First-principles data

r2SCAN+rVV10 predicts that polar orthorhombic (Pca21) Hf<sub>0.5</sub>Zr<sub>0.5</sub>O<sub>2</sub> with K on 6.25% of the cation sites and compensating vacancies on 4.69% of the O sites (relaxed lattice parameters and positions (zero stress), one Hf<sub>15</sub>Zr<sub>15</sub>K<sub>2</sub>O<sub>61</sub> SQS, no configurational averaging) (remark: not checked against measurements; a more distorted form of the stress-free polar phase is lower) has a lattice constant a of 5.269 Å, a lattice constant b of 5.027 Å and a lattice constant c of 5.118 Å.
TASK on r2SCAN+rVV10 geometries gives 2H-MoS2 (P63/mmc) with N on 2.08% of the S sites (7.7×10²⁰ cm⁻³) (bulk layered crystal, periodic array of neutral dopants, at the undoped r2SCAN+rVV10 lattice, no spin-orbit coupling) (remark: not checked against measurements) an energy of the conduction valley at K relative to the valley between Γ and K (undoped host) of -0.071 eV and a change on doping in the energy of the conduction valley at K relative to the valley between Γ and K of -0.087 eV.